According to HSE06, Pd3Ag2Sn (space group Cmmm) has a N(E) within ~0.2 eV of EF of 0.225 states/eV per atom.

At the PBEsol level, RhNi3Cu4 (space group I4/mmm) (external pressure of 20 GPa) shows a volume of 10 A^3/atom.

At the r2SCAN level, Cs2HfClBr5 (space group I4mm) shows a Voigt–Reuss–Hill shear modulus of 6.36 GPa, a VRH Young's modulus of 16.08 GPa, an elastic stiffness constant C11 of 20.69 GPa, an elastic stiffness constant C12 of 5.02 GPa and an elastic stiffness constant C13 of 8.26 GPa.

At the r2SCAN level, SrS4 (space group C2/c) shows a N(E) within ~0.2 eV of EF of 0.475 states/eV per atom.

According to PBEsol+SOC, YbFe2Ge2 (space group I4/mmm) (non-spin-polarized) has a N(E) within ~0.4 eV of EF of 1.100 states/eV per atom.

At the rVV10 level, C26H16O2 (space group P2_1/c) (external pressure of 0.5 GPa) shows a conduction-band effective mass of 1.23 m₀.

At the PET-MAD-S 1.6 (machine-learned potential) level, TiTaGaC (space group P-3m1) (remark: without LO-TO splitting) shows a highest optical phonon frequency at Γ of 623 cm^-1.

At the HSE06 level, Ag2SnS2Te (space group Imm2) shows a calculated band gap of 1.0 eV.

According to WC, WMnFeGa (space group F-43m) has a N(E) within ~0.2 eV of EF of 0.165 states/eV per atom and a mean Fermi speed of 3.018 10⁵ m/s.

At the r2SCAN level, K2TeI2Br2 (space group Fmmm) shows a volume of 40 A^3/atom.

At the optB88-vdW level, FeC4O4 (space group Ibam) shows a calculated band gap of 2.1 eV.

Experiment gives unstrained ZnSiAs2 (I-42d) a smallest direct gap of 2.13 eV (300 K, A transition, electroreflectance). According to HSE06, chalcopyrite ZnSiAs2 (space group I-42d) (+2.4% strain applied along the [001] axis) has a calculated smallest direct gap of 2.033 eV, a directionally averaged hole effective mass (harmonic mean) of 0.193 m₀, a total energy per atom referenced to zero strain of 3.159 meV per atom and a uniaxial normal stress (compression negative) of 2.073 GPa.